Computed values

With HSE06 on r2SCAN geometries, we obtain for P6_3mc InN with a substitutional Ge_In concentration of 8.9×10²⁰ cm⁻³ (2.78% of In sites) (regularly spaced neutral dopants, constrained to the pristine r2SCAN cell, no SO coupling) (remark: this method missed its lab check) an optical band gap widening of the undoped host with the same number of electrons in the rigid-band model of 1.732 eV, an optical effective mass m*_opt from rigidly filling the undoped host's conduction band with as many electrons of 0.383 m0 and a rigid-band unscreened plasma energy of the pristine host at equal electron density of 1.79 eV. With DFT-r2SCAN, we obtain for Hf-doped InGaZnO4 (R3m, 4% of In sites, 4.9×10²⁰ cm⁻³) (Ga/Zn layer-ordered crystal, charge-neutral dopants repeated periodically, cell at the pristine-host r2SCAN lattice, dopant site 3m, spin-orbit omitted) (remark: the same calculation in HSE06 missed its lab check; another form is close in energy, and other methods may prefer it) an optical band gap widening of the undoped host with the same number of electrons in the rigid-band model of 0.794 eV, an optical effective mass m*_opt from rigidly filling the undoped host's conduction band with as many electrons of 0.354 m0 and a rigid-band unscreened plasma energy of the pristine host at equal electron density of 1.38 eV. Calculations on γ-InSe (R3m) with Si on 2% of the In sites (3.4×10²⁰ cm⁻³) (bulk layered crystal, periodic array of neutral dopants, site beside 3 Se and 1 In (in its layer's lower half, along z), at the undoped r2SCAN+rVV10 lattice, site symmetry 3m, no spin-orbit coupling) with LAK on r2SCAN+rVV10 geometries (remark: the same calculation in HSE06 missed its lab check; another form is close in energy, and other methods may prefer it) yield an optical band gap widening of the undoped host with the same number of electrons in the rigid-band model of 0.696 eV, an optical effective mass m*_opt from rigidly filling the undoped host's conduction band with as many electrons of 0.321 m0 and a rigid-band unscreened plasma energy of the pristine host at equal electron density of 1.21 eV. With TASK on r2SCAN geometries, we obtain for MgZnO2 (Pmc21) with Al on 6.25% of the Mg sites (1.3×10²¹ cm⁻³) (ordered alloy, periodic array of neutral dopants, at the undoped r2SCAN lattice, no spin-orbit coupling) (remark: the same calculation in HSE06 missed its lab check) an optical band gap widening of the undoped host with the same number of electrons in the rigid-band model of 1.032 eV, an optical effective mass m*_opt from rigidly filling the undoped host's conduction band with as many electrons of 0.515 m0 and a rigid-band unscreened plasma energy of the pristine host at equal electron density of 1.88 eV. Calculations on InSb (F-43m) with Zn replacing 1.56% of the In atoms (2.3×10²⁰ cm⁻³) (neutral dopant repeated periodically, cell clamped at the dopant-free r2SCAN+rVV10 lattice, SO coupling ignored) with DFT-r2SCAN (remark: the same calculation in HSE06 missed its lab check) yield a Burstein–Moss shift of the undoped host at the same hole concentration in the rigid-band approximation of 0.257 eV, a rigid-band m*_opt of the dopant-free host at matched hole concentration of 0.364 m0 and an unscreened plasma frequency ħω_p (rigid-band model of the undoped host, same hole density) of 0.924 eV. With LAK on r2SCAN+rVV10 geometries, we obtain for γ-InSe (R3m) with Br on 3.12% of the Se sites (5.3×10²⁰ cm⁻³) (bulk layered crystal, periodic array of neutral dopants, site beside 3 In (in its layer's upper half, along z), at the undoped r2SCAN+rVV10 lattice, site symmetry 3m, no spin-orbit coupling) (remark: the same calculation in HSE06 missed its lab check; another form is close in energy, and other methods may prefer it; the sampled k-points may miss some valleys) an optical gap widening in a charged cell of the undoped host with as many extra electrons and a uniform positive background of 0.749 eV, a conductivity effective mass of the undoped host with an equal electron concentration in jellium of 0.352 m0 and an unscreened Drude plasma energy with the dopants replaced by jellium at the same free-electron density of 1.44 eV. Calculations on As-substituted γ-InSe (R3m, 2% As on the Se site, 3.4×10²⁰ cm⁻³) (bulk vdW solid, neutral dopant array, 3-fold In-coordinated site in the lower half of the layer (z), undoped-host lattice parameters from r2SCAN+rVV10, site point group 3m, SOC off) with TASK on r2SCAN+rVV10 geometries (remark: the same calculation in HSE06 missed its lab check; another form is close in energy, and other methods may prefer it) yield a Burstein–Moss shift of the undoped host at the same hole concentration in the rigid-band approximation of 0.466 eV, a rigid-band m*_opt of the dopant-free host at matched hole concentration of 0.526 m0 and an unscreened plasma frequency ħω_p (rigid-band model of the undoped host, same hole density) of 0.944 eV.